Calculated properties

Pb3MoO6 (space group P21/m), (10-1) surface by r²SCAN => surface energy per unit area 0.30 J/m²
Ba2Mn3GaAs4 (space group C222), (130) surface by r²SCAN => surface energy per unit area 0.61 J/m²
AgCu₂PSe₄ (space group Pmn2₁), (010)-oriented surface by r²SCAN => surface energy per unit area 0.17 J/m²
Ba8Bi10O27 (space group R-3), (10-11) surface by r²SCAN (remark: perhaps lowered by a distortion) => surface energy per unit area 0.37 J/m²
FeSeS (space group P2₁3), (210)-oriented surface, without spin polarization by r2SCAN+rVV10 => surface energy per unit area 1.54 J/m²
Ba₂HfTiO₆ (space group Fm-3m), (211)-oriented surface by r²SCAN => surface energy per unit area 1.26 J/m²
Ca₃La₃Bi₂Te₄ (space group P-3m1), (01-13)-oriented surface by r2SCAN+rVV10 => surface energy per unit area 0.65 J/m²
RbPrCdSe3 (space group Cmcm), (130) surface by r2SCAN+rVV10 => surface energy per unit area 0.44 J/m²
HfTi2Nb4Mo (space group R3m), (01-15) surface by r²SCAN => surface energy per unit area 2.28 J/m²
OF (space group C2), (20-1) surface by r2SCAN+rVV10 => surface energy per unit area 0.09 J/m²
Co₇ZnB₄ (space group Cmmm), (001)-oriented surface by r²SCAN => surface energy per unit area 2.04 J/m²
Th₄TiGe₄MoN₁₄ (space group P-4), (100)-oriented surface by r²SCAN => surface energy per unit area 1.90 J/m²
Li5BaYCdBi2Sb2 (space group P3m1), (0001) surface by r²SCAN => surface energy per unit area 0.39 J/m²
Ta2WRe (space group Cmmm), (112) surface by r²SCAN => surface energy per unit area 3.16 J/m²
FeSbO₃ (space group Cmc2₁), (110)-oriented surface by r2SCAN+U => surface energy per unit area 0.60 J/m²
Fe8Sn (space group R-3), (01-12) surface by r²SCAN => surface energy per unit area 2.03 J/m²
MnNiSn (space group Cmcm), (011) surface by r²SCAN => surface energy per unit area 1.11 J/m²
LiNi₂P₂ (space group I4/mmm), (101)-oriented surface, without spin polarization by r²SCAN => surface energy per unit area 0.94 J/m²
CaSi(BO₃)₂ (space group R-3), (01-18)-oriented surface by r²SCAN => surface energy per unit area 0.94 J/m²
Lu₂CdO₄ (space group Fd-3m), (311)-oriented surface by r²SCAN => surface energy per unit area 1.42 J/m²
TlGe₂Te₃ (space group P-31m), (2-1-12)-oriented surface by r2SCAN+rVV10 => surface energy per unit area 0.33 J/m²
Rb₁₆PdGe₇Cl₄₆ (space group I4/mmm), (101)-oriented surface by r2SCAN+rVV10 => surface energy per unit area 0.17 J/m²
Rb₂W₃O₉(TeO₃) (space group P31c), (10-13)-oriented surface by r²SCAN => surface energy per unit area 0.55 J/m²
BP₇O₁₀N₆ (space group P1), (101)-oriented surface by r²SCAN (remark: may be polar) => surface energy per unit area 1.30 J/m²
AlGe₈As (space group R3m), (10-14)-oriented surface by r2SCAN+rVV10 (remark: may be polar) => surface energy per unit area 1.23 J/m²
MgCdI₄ (space group I-4), (110)-oriented surface by r2SCAN+rVV10 => surface energy per unit area 0.29 J/m²
Sc₂CdZn (space group Fm-3m), (211)-oriented surface by r²SCAN => surface energy per unit area 1.40 J/m²
KNa₃Ta₄Si₈O₂₈ (space group P1), (110)-oriented surface by r²SCAN => surface energy per unit area 0.90 J/m²
Ga₂Al₃P₃Se₃ (space group Pmc2₁), (210)-oriented surface by r²SCAN (remark: perhaps lowered by a distortion) => surface energy per unit area 0.61 J/m²
GaAl₄N₅ (space group I-4m2), (101)-oriented surface by r²SCAN (remark: may be polar) => surface energy per unit area 2.81 J/m²
BaCuSbF (space group P4/nmm), (101) surface by r2SCAN+rVV10 => surface energy per unit area 0.65 J/m²
zinc-blende AlAs (space group F-43m), (311)-oriented surface by r²SCAN (remark: may be polar) => surface energy per unit area 1.14 J/m²